Computed values

At the PBEsol+SOC level, WTaSe3Te (P3m1, no. 156) shows a mean density of states in a window of roughly ±0.2 eV centred on E_F of 0.494 states/eV per atom.

At the mBEEF level, lanthanum gallium silicide (La2GaSi3) (Pmm2, no. 25) shows a mean density of states in a window of roughly ±0.2 eV centred on E_F of 0.526 states/eV per atom.

At the rSCAN level, intermetallic In3Au4Zn (P4/mmm, no. 123) shows a mean density of states in a window of roughly ±0.2 eV centred on E_F of 0.385 states/eV per atom.

According to DFT-r2SCAN, ordered In0.5Al1.5NAs (P3m1, no. 156) (under 10 GPa) has a mean density of states in a window of roughly ±0.2 eV centred on E_F of 0.055 states/eV per atom.

At the DFT-PBEsol level, intermetallic Zr6InZn (Pm-3, no. 200) shows a mean density of states in a window of roughly ±0.2 eV centred on E_F of 0.648 states/eV per atom, a Hill shear modulus of 59.91 GPa, a modulus of elasticity (Hill average) of 151.4 GPa, a stiffness matrix element C11 of 215.5 GPa, a stiffness matrix element C12 of 52.29 GPa and a stiffness matrix element C44 of 48.63 GPa.

At the DFT-HSE06 level, Ti2VSi2Ge (Cmmm) shows a mean density of states in a window of roughly ±0.2 eV centred on E_F of 0.389 states/eV per atom.

According to WC, intermetallic NbMo7 (Im-3m, no. 229) has a mean density of states in a window of roughly ±0.2 eV centred on E_F of 0.618 states/eV per atom.

According to rVV10, VSTe (P3m1, no. 156) has a mean density of states in a window of roughly ±0.2 eV centred on E_F of 0.822 states/eV per atom, a spin polarisation of the electronic states near the Fermi level of 79.07 % and a maximum spin magnetic moment on a single atom of 1.137 Bohr magnetons.

According to DFT-HSE06, intermetallic VMoPtNi (Pmmm, no. 47) has a mean density of states in a window of roughly ±0.2 eV centred on E_F of 0.641 states/eV per atom and a mean Fermi velocity ⟨v_F⟩ of 3.758 10⁵ m/s.

According to DFT-HSE06, hafnium rhodium platinum silicide (HfRhPtSi) (I-4m2, no. 119) has a mean density of states in a window of roughly ±0.2 eV centred on E_F of 0.447 states/eV per atom and a mean Fermi velocity ⟨v_F⟩ of 4.393 10⁵ m/s.

According to DFT-r2SCAN, GaCuGe2O6 (R3, no. 146) (constrained to the CuGaSn2O6 lattice) has a mean density of states in a window of roughly ±0.2 eV centred on E_F of 0.718 states/eV per atom.

According to WC, intermetallic ScAuSn (P63mc, no. 186) has a mean density of states in a window of roughly ±0.2 eV centred on E_F of 0.248 states/eV per atom.

At the DFT-PBEsol level, Cu2HgO3 (R-3m) shows a mean density of states in a window of roughly ±0.2 eV centred on E_F of 0.653 states/eV per atom, a Hill shear modulus of 15.39 GPa, a modulus of elasticity (Hill average) of 44.67 GPa, a stiffness matrix element C11 of 166.6 GPa, a stiffness matrix element C12 of 127.9 GPa and a stiffness matrix element C13 of 134.7 GPa.

At the DFT-HSE06 level, cesium indium bromide (CsInBr3) (Fm-3m, no. 225) (constrained to the CsInCl3 lattice) (remark: doubtful: the result may owe much to the strain of another method's geometry) shows a mean density of states in a window of roughly ±0.2 eV centred on E_F of 0.166 states/eV per atom.

At the DFT-HSE06 level, TiMo2 (Cmcm) shows a mean density of states in a window of roughly ±0.2 eV centred on E_F of 0.654 states/eV per atom.

According to DFT-PBEsol, intermetallic HfAuAl (P63/mmc, no. 194) has a mean density of states in a window of roughly ±0.2 eV centred on E_F of 0.798 states/eV per atom and a relative energy E_rel (reference: F-43m structure) of -28.02 meV/atom.

According to DFT-r2SCAN, intermetallic BaSrCuZn (R3m, no. 160) (constrained to the BaSrPtZn lattice) has a mean density of states in a window of roughly ±0.2 eV centred on E_F of 0.832 states/eV per atom, a Drude ħω_p (rms average over x, y and z) of 3.647 eV, a basal-plane Drude plasma energy ħω_p of 3.813 eV, an intraband plasma frequency ω_p (E ∥ c) of 3.288 eV, a direction-averaged ρλ of 18.25 10⁻¹⁶ Ω m² and a ρλ perpendicular to the c-axis of 16.69 10⁻¹⁶ Ω m².

According to DFT-PBEsol, titanium telluride (TiTe) (P-6m2, no. 187) has a mean density of states in a window of roughly ±0.2 eV centred on E_F of 0.305 states/eV per atom, a mean Fermi velocity ⟨v_F⟩ of 1.931 10⁵ m/s, a Hill shear modulus of 67.27 GPa, a modulus of elasticity (Hill average) of 165.1 GPa, a stiffness matrix element C11 of 148.2 GPa and a stiffness matrix element C12 of 54.51 GPa.

According to HISS, Pd2AgZn (Fm-3m) (at 4 GPa) has a mean density of states in a window of roughly ±0.2 eV centred on E_F of 0.119 states/eV per atom.

At the DFT (LDA) level, titanium tantalum silver carbide (TiTaAgC) (R3m, no. 160) shows a mean density of states in a window of roughly ±0.2 eV centred on E_F of 0.569 states/eV per atom and a mean Fermi velocity ⟨v_F⟩ of 1.885 10⁵ m/s.

At the DFT-PBEsol level, Sc2SbAs (R-3m) shows a mean density of states in a window of roughly ±0.2 eV centred on E_F of 0.199 states/eV per atom, a mean Fermi velocity ⟨v_F⟩ of 6.633 10⁵ m/s, a Hill shear modulus of 44.46 GPa, a modulus of elasticity (Hill average) of 112.9 GPa, a stiffness matrix element C11 of 134.5 GPa and a stiffness matrix element C12 of 45.28 GPa.

According to MS-PBEl, C54-TiSi2 (-3.6% (001) biaxial strain, out-of-plane dimension fixed) has a mean density of states in a window of roughly ±0.2 eV centred on E_F of 0.342 states/eV per atom, an elastic strain energy of 44.42 meV/atom and an avg. in-plane stress (+ = tension) of -15.43 GPa.

At the MS2 level, MgPt2Zn (P4/mmm) shows a mean density of states in a window of roughly ±0.2 eV centred on E_F of 0.239 states/eV per atom.

According to BEEF-vdW, intermetallic TiNbAgAl5 (P4/mmm, no. 123) (constrained to the TiNbCuAl5 lattice) has a mean density of states in a window of roughly ±0.2 eV centred on E_F of 0.742 states/eV per atom.